SrAl2TiO6 (space group P4/mmm) by SevenNet-l3i5 (machine-learned potential) -> C11 314.1 GPa, C12 182.1 GPa, C13 120.3 GPa, C33 366.4 GPa, C44 -268.3 GPa
ZnPtTaTi (space group P4mm) by PET-MAD-S 1.6 (machine-learned potential) -> C11 115.0 GPa, C12 206.9 GPa, C13 140.5 GPa, C33 224.1 GPa, C44 46.03 GPa
TaI4 (space group P4/mcc) by DFT-PBEsol -> C11 5.20 GPa, C12 -0.14 GPa, C13 0.10 GPa, C33 79.50 GPa, C44 -1.23 GPa
LiAlBr4 (space group P-4m2) by PBE+D3 (remark: doubtful: the cell is unstable against strain in DFT) -> C11 -15.95 GPa, C12 105.5 GPa, C13 23.57 GPa, C33 31.16 GPa, C44 -42.62 GPa
PtHgF6 (space group R-3m) by SevenNet-0 (machine-learned potential) (remark: doubtful: it relaxed to a cell whose proportions differ from the given one's by over 8%) -> C11 16.14 GPa, C12 8.65 GPa, C13 18.20 GPa, C33 118.0 GPa, C44 17.13 GPa
CuAg3Cl4 (space group R-3m) by PET-OMAD-S (machine-learned potential) -> C11 25.00 GPa, C12 90.34 GPa, C13 55.64 GPa, C33 76.72 GPa, C44 11.67 GPa
ZrSiC2 (space group P3m1) by DFT-PBEsol (remark: doubtful: the cell is unstable against strain in DFT) -> C11 277.9 GPa, C12 102.0 GPa, C13 105.2 GPa, C33 331.9 GPa, C44 -31.73 GPa
VAl (space group P4/mmm) by MACE-MPA-0 (machine-learned potential) -> C11 276.7 GPa, C12 36.24 GPa, C13 114.3 GPa, C33 280.3 GPa, C44 112.5 GPa
silica (SiO2) (space group P6222) by DFT-PBEsol (remark: doubtful: the cell is unstable against strain in DFT) -> C11 195.9 GPa, C12 85.65 GPa, C13 116.8 GPa, C33 194.3 GPa, C44 -5.25 GPa [lab value: C11 117 GPa (β, hexagonal, single crystal, adiabatic, high-temperature phase), C12 16.7 GPa (β-quartz, single crystal), C13 32.8 GPa (β-quartz), C33 110.4 GPa (β-quartz), C44 36 GPa (β-quartz, high-temperature phase)]
CoCuGa6 (space group P-6m2) by PET-OMat-S (machine-learned potential) -> C11 53.56 GPa, C12 126.9 GPa, C13 51.61 GPa, C33 95.77 GPa, C44 -2.42 GPa
NiPd (space group P-3m1) by SevenNet-l3i5 (machine-learned potential) -> C11 253.0 GPa, C12 131.9 GPa, C13 53.87 GPa, C33 150.5 GPa, C44 -64.35 GPa
In2CuSn (space group Fm-3m), on the lattice of Ag2CuSn by DFT-PBEsol -> C11 160.9 GPa, C12 205.6 GPa, C44 3.21 GPa